Calculated properties

indium niobium vanadium oxide (In2NbVO8) [No. 82] / r2SCAN (remark: doubtful: the cell and its end members may not have kept one structure) / energy of mixing from InVO4 and InNbO4 in the I41/a structure: -2.011 meV/atom